Simulation summary

clean Cu(100), Xe atom (bonded to Cu of the surface) of reacted XeF2 (split into Xe (on Cu) and 2 × F (on Cu)), coverage 0.99 per nm² by r²SCAN on r²SCAN+rVV10 geometries (remark: other products may be lower) => Bader atomic charge q(Xe) in the electronic ground state 0.04 e, QTAIM charge of Xe in the presence of the core hole, including the hole's charge 0.84 e, gain in QTAIM electron population of the adsorbate due to the core hole (exaggerates the charge transfer) 0.26